{"formula": "ordered In0.5Ga0.5P", "sg": "R-3m, no. 166", "xc": "LDA", "N(E) within ~0.2 eV of EF [states/eV per atom]": 0.541, "avg. Fermi velocity vF [10⁵ m/s]": 7.271}